Calculated properties

Calculations on In2GaAlP4 (space group R3m) (+1.2% uniaxial strain along [11-20]) with PBE yield a conduction-band effective mass of 0.10 m_0. With PET-MAD-S 1.6+D3(BJ) (machine-learned potential), we obtain for WSSe (space group Cm, no. 8) a V/N of 19.4 Å3/atom. Calculations on defect chalcopyrite HgGa2Se4 (space group I-4) with PBE yield a conduction-band effective mass of 0.11 m_0. With HSE06@PBE, we obtain for ordered Mg$_{0.1}$Cd$_{0.1}$Zn$_{0.8}$Se (space group P3m1, no. 156) a theoretical lowest direct bandgap of 1.902 eV. Calculations on Ti$_{3}$HfCN$_{3}$ (space group Amm2, no. 38) with PET-OMat-S (machine-learned potential) (remark: without LO-TO splitting) yield a maximum zone-center phonon frequency (no LO-TO splitting) of 699 cm-1. Calculations on MnTe$_{2}$ (space group Pa$\bar{3}$, no. 205) with LDA yield a V/N of 20.3 Å3/atom. With PBEsol, we obtain for WTi4C5 (space group R-3m) a V/N of 10.0 Å3/atom. Calculations on cubic perovskite SrHfS$_{3}$ with LDA yield a theoretical bandgap of 0.37 eV.